Computed values

With DFT (LDA), we obtain for NbFe4Rh in F-43m (spins tetrahedral) a net magnetic moment μ of 0.00 Bohr magnetons per atom.
Calculations on MnPd₅As in P4/mmm, tetragonal ((001) biaxial strain, ε = -3%) with v2-sregTM (remark: not the ground state) yield a net magnetic moment μ of 0.00 Bohr magnetons per atom.
With DFT-PBEsol, we obtain for AlCrRh₄Ga₂ in P4/mmm, tetragonal (at p = 3 GPa) a net magnetic moment μ of 0.00 Bohr magnetons per atom.
With DFT (r2SCAN), we obtain for UPt₄B in P6/mmm, hexagonal ((112̄0) biaxial strain, ε = +0.5%) (remark: doubtful: the cells may be in different spin or electronic states, so their differences needn't come from the stated change) a net magnetic moment μ of 0.44 Bohr magnetons per atom.
With hybrid DFT (HSE06), we obtain for VMnSe5 in P21/m a net magnetic moment μ of 0.57 Bohr magnetons per atom.
Calculations on hexagonal Co₃N (ferromagnetic configuration) with LAK yield a net magnetic moment μ of 1.42 Bohr magnetons per atom.
With v2-sregTM, we obtain for Nb3Co in P4/mmm (on the lattice of Nb3Ru) a net magnetic moment μ of 0.29 Bohr magnetons per atom.
Calculations on Ni₃Pt₄Cu in P4/mmm, tetragonal (at p = 10 GPa) with DFT-PBEsol yield a net magnetic moment μ of 0.39 Bohr magnetons per atom.
With PBE+U, we obtain for Tl₃VF₇ in Cm, monoclinic a net magnetic moment μ of 0.09 Bohr magnetons per atom.
Calculations on Na₂LiFeH₆ in P3̄m1, trigonal (moments aligned in the same direction) with PBEsol+SOC yield a net magnetic moment μ of 0.10 Bohr magnetons per atom.
Calculations on MoTiSSe₃ in Pm, monoclinic (with the lattice vectors of HfTiSSe₃) with rev-vdW-DF2 yield a net magnetic moment μ of 0.09 Bohr magnetons per atom.
With DFT-PBEsol, we obtain for FeNO₄ in C2, monoclinic a net magnetic moment μ of 0.00 Bohr magnetons per atom.